Computed values

Task: estimate the rev-vdW-DF2 result for CsKWO2F4 (Cm) (biaxial ε_∥ = +3%, (001) plane).
Answer: volume 18.5 Å^3/atom

Q: What does r2SCAN+rVV10 give for Pd2Sn2Se5S (Cm)?
A: The volume is 26.0 Å^3/atom.

Q: What does r2SCAN give for LaZn3 (Pmmn)?
A: The volume is 20.8 Å^3/atom.

Task: estimate the AM05 result for CaScGe2 (calcium scandium germanide) (Amm2).
Answer: volume 21.1 Å^3/atom

Q: What does r2SCAN+D3(BJ)-ATM give for MgS2 (magnesium sulfide) (Pnnm)?
A: The volume is 19.1 Å^3/atom.

Task: estimate the LDA result for Ba2Zn4Al2SiGe (Amm2) (-1.5% [001] uniaxial strain).
Answer: volume 20.2 Å^3/atom

Q: What does r2SCAN+D3(BJ) give for Ti4C3 (titanium carbide) (I4/mmm)?
A: The volume is 11.3 Å^3/atom.

Q: What does PBEsol give for GeSi3 (R-3) (biaxial ε_∥ = +1%, (0001) plane)?
A: The volume is 18.9 Å^3/atom.

Task: estimate the r2SCAN result for elpasolite Cs2NaInBr6.
Answer: volume 34.8 Å^3/atom

Task: estimate the r2SCAN result for CdHgZnSe3 (cadmium mercury zinc selenide) (Cm).
Answer: volume 26.8 Å^3/atom

Task: estimate the r2SCAN result for ZrTiHf2O8 (zirconium titanium hafnium oxide) (C222).
Answer: volume 13.4 Å^3/atom

Task: estimate the PET-MAD-S 1.6+D3(BJ) (machine-learned potential) result for Mg3ZnO4 (magnesium zinc oxide) (R-3m) (-0.8% [1-100] uniaxial strain).
Answer: volume 9.2 Å^3/atom